DFT results

a single Ni adatom on bare Si(100), with buckled dimers (p(2×2)) / r²SCAN+rVV10 (remark: the adatom is metastable, as it's lower once it enters or rearranges the surface; it lies within the top layers, so is no ordinary adatom) / nearest Si neighbor distance at the minimum-energy binding site: 2.21 Å / Δz from the clean surface's topmost atom, at the most stable binding site: -0.68 Å / Bader charge in the ground-state adsorption site: -0.67 e / Hirshfeld spin moment (absolute value) of the adsorbed atom at its global-minimum adsorption site: 0.00 μB
P/NiSi(010) (single adatom, clean surface, Pnma setting with b shortest) / r²SCAN+rVV10 (remark: probably depends on the cell's size; the thin slab distorts; the surface is metastable, as it has a lower form) / nearest Si neighbor distance at the minimum-energy binding site: 2.20 Å / Δz from the clean surface's topmost atom, at the most stable binding site: 1.27 Å / Bader charge in the ground-state adsorption site: -1.09 e / Hirshfeld spin moment (absolute value) of the adsorbed atom at its global-minimum adsorption site: 0.00 μB